Simulation summary

According to r2SCAN, ZnMg3Te4 (I-42m, No. 121) has a bulk modulus of 40 GPa.

At the a hydrogen-like model (on r2SCAN's band mass) level, gallium at the germanium position (Ga_Ge) in ZnCdGe2P4 (I-4, No. 82) (remark: a hydrogen-like estimate) shows a defect's deepest level, from the nearer band edge of 0.03 eV and a defect's acceptor level, above the valence-band top of 0.03 eV.

According to PBE0, AlCa2O3Cl (P4/nmm, No. 129) has a net moment of 0.00 μB per atom.

According to PBEsol, the (221) surface of A15 Nb3Pt (Pm-3n) has a work function of 4.05 eV.